pristine iridium (111) substrate, surface Ir atom (bonded to 9 Ir, and to N of the adsorbate; 0.1 Å above the adsorbate-free surface's top heavy atom; one of 3 alike) beside adsorbed atomic N, coverage 0.98 per nm² / r2SCAN+rVV10 / length of the shortest iridium–iridium bond 2.65 Å / longest Ir–Ir bond length 2.83 Å / Ir(surface)-N(adsorbate) bond distance 1.94 Å